With AM05, we obtain for hexagonal Ta3HfC2 (P6_3/mmc, hexagonal) a heat of formation of -0.49 eV per atom. Calculations on monoclinic Ga2Al2NAs3 (Cm, monoclinic) with DFT (PBE) yield a heat of formation of -0.32 eV per atom. With DFT (PBE), we obtain for tetragonal ordered Cs0.5Rb0.5GeCl3 (P4/mmm, tetragonal) (remark: doubtful: it includes the strain energy of another functional's geometry) a heat of formation of -1.34 eV per atom. With MACE-MPA-0 (machine-learned potential), we obtain for CoPd2NiGe4 (Pm) a heat of formation of -0.32 eV per atom. With DFT (PBE), we obtain for tetragonal LaZnSbS (P4/nmm, tetragonal) a heat of formation of -1.07 eV per atom. With SCAN, we obtain for monoclinic Pt3PdGeSi3 (Pm, monoclinic) a heat of formation of -0.73 eV per atom. Calculations on trigonal Ru2NbN3 (P-3m1, trigonal) with optB88-vdW (remark: doubtful: it includes the strain energy of another functional's geometry) yield a heat of formation of -0.12 eV per atom. With optB88-vdW, we obtain for a 2D sheet of ZrSeTe (remark: doubtful: it includes the strain energy of another functional's geometry) a heat of formation of -1.13 eV per atom. With PET-OMat-S (machine-learned potential), we obtain for hexagonal Ti2NCl (P-6m2, hexagonal) a heat of formation of -1.14 eV per atom. With PET-OMat-S (machine-learned potential), we obtain for V4GeSn3 (P2/m) a heat of formation of 0.26 eV per atom. Calculations on hexagonal AgRu (P-6m2, hexagonal) with MACE-MPA-0 (machine-learned potential) yield a heat of formation of 0.54 eV per atom. With DFT (PBE), we obtain for orthorhombic PtNiCu2Al4 (Pmmm, orthorhombic) (remark: doubtful: it includes the strain energy of another functional's geometry) a heat of formation of -0.49 eV per atom. With DFT (PBE), we obtain for hexagonal LaFe3CoB (P6/mmm, hexagonal) a heat of formation of -0.12 eV per atom. Calculations on rhombohedral Sn2C3 (R3m, rhombohedral) with DFT-LDA yield a heat of formation of 1.36 eV per atom. Calculations on trigonal Cd6Se5Te (P3m1, trigonal) with revPBE (remark: doubtful: it includes the strain energy of another functional's geometry) yield a heat of formation of -0.55 eV per atom. Calculations on orthorhombic CoAgGaSb (Pmn2_1, orthorhombic) with r2SCAN meta-GGA (remark: doubtful: it includes the strain energy of another functional's geometry) yield a heat of formation of 0.18 eV per atom.